{"compound": "Fe5MnNi6", "space_group": "#8", "method": "PBEsol", "magnetic moment [μB/atom]": 1.59}
{"compound": "LaCu2F6", "space_group": "C2/m", "system": "(010) surface, 6.1 Å film", "method": "r2SCAN", "magnetic moment [μB/atom]": 0.11}
{"compound": "CuNb2O6 (copper(II) niobate)", "system": "(100)-cut slab, roughly 11 angstroms thick, using the ordered phase's crystallographic axes, outermost oxygen atoms replaced by sulfur", "method": "HISS", "magnetic moment [μB/atom]": 0.11}
{"compound": "CrNbTe5 (010)", "space_group": "#11", "system": "film thickness 9.6 Å", "method": "TM", "magnetic moment [μB/atom]": 0.37}
{"compound": "Co3B (tricobalt boride)", "space_group": "#62", "system": "(100)-oriented surface, film thickness 12.7 Å", "method": "HSE06", "remark": "doubtful: the cells may be in different spin or electronic states, so their differences needn't come from the stated change", "magnetic moment [μB/atom]": 1.29}
{"compound": "tetragonal antiperovskite Cr3NAs", "method": "TM", "remark": "doubtful: the cells may be in different spin or electronic states, so their differences needn't come from the stated change", "magnetic moment [μB/atom]": 0.53}
{"compound": "Fe3AlGe", "system": "(10-11) film, about 8 Å thick (on the ordered crystal's own axes), with Zn for the outermost Al", "method": "PBEsol", "magnetic moment [μB/atom]": 1.03}
{"compound": "Ni3Rh2", "system": "(001)-cut slab, roughly 13 Å in thickness, corresponding to a {110} face of the cubic parent", "method": "HSE06", "magnetic moment [μB/atom]": 1.02}
{"compound": "FeCa4O5", "space_group": "#87", "method": "PBEsol+U", "magnetic moment [μB/atom]": 0.40}
{"compound": "CdPd2Ce2", "space_group": "#127", "method": "PBEsol+SOC", "magnetic moment [μB/atom]": 0.21}
{"compound": "Ga3Mn", "space_group": "#69", "method": "optB86b-vdW", "magnetic moment [μB/atom]": 0.67}
{"compound": "GdSeO3Cl (010)", "space_group": "#62", "system": "film thickness 7.0 Å", "method": "BEEF-vdW", "magnetic moment [μB/atom]": 1.17}
{"compound": "Ni8Sb (100)", "space_group": "#139", "system": "film thickness 11.3 Å", "method": "HSE06", "magnetic moment [μB/atom]": 0.68}
{"compound": "NiPt4 (110)", "space_group": "#87", "system": "film thickness 4.3 Å", "method": "PBEsol", "magnetic moment [μB/atom]": 0.00}
{"compound": "InTi2N", "system": "(11-20)-cut slab, roughly 9 angstroms thick, using the ordered phase's crystallographic axes, outermost indium atoms replaced by scandium", "method": "HSE06", "magnetic moment [μB/atom]": 0.25}
{"compound": "Al3MnY3Ge2", "space_group": "#189", "method": "MS2", "magnetic moment [μB/atom]": 0.22}